crystal	symmetry	case	functional	remark	energy of substitution [eV]
stannite-type Ag2ZnSnS4	-	Hg(Ag) center, 1 in every 8 substituted	LDA	doubtful: it includes the strain energy of another functional's geometry	0.46
tetragonal ordered Zr0.25Ti0.75Au	P4mm	Hf(Zr) center, 1 in every 4 substituted	HSE06	-	-0.02
cubic Pt7Cu	Fm-3m	Co(Cu) center, 1 in every 4 substituted	PET-OMat-S (machine-learned potential)	-	0.36
Sc3SbSe2	C2/c	S substituting for Se (site 1 of 2), 1 in 12	PET-OMat-S (machine-learned potential)	-	-0.47
Cu2CdSiSe4	Pmn21	Au substituting for Cd, 1 in 4	HSE06	doubtful: it includes the strain energy of another functional's geometry	2.13
cubic TiAuAl	F-43m	Zr(Ti) center, 1 in every 8 substituted	optB88-vdW	doubtful: it includes the strain energy of another functional's geometry	-0.24
A15 Cr3Ge	-	Co(Ge) center, 1 in every 8 substituted	PET-OMat-S (machine-learned potential)	-	0.71
BaPbHf2O6	Amm2	In substituting for Hf, 1 in 6	r²SCAN	doubtful	8.05
monoclinic CaCrF5	C2/m	Mn(Cr) center (site 1 of 2), 1 in every 4 substituted	r²SCAN	doubtful: two programs disagree under PBEsol	0.91
tetragonal Ir3Si	I4/mcm	Rh(Ir) center (13-fold site), 1 in every 24 substituted	PET-MAD-S 1.6 (machine-learned potential)	-	-0.15
cubic Ag4BiSb	F-43m	Sn(Bi) center, 1 in every 4 substituted	PET-OMat-S (machine-learned potential)	-	0.00
trigonal CV2	P-3m1	Sn(V) center, 1 in every 18 substituted	r²SCAN	-	3.29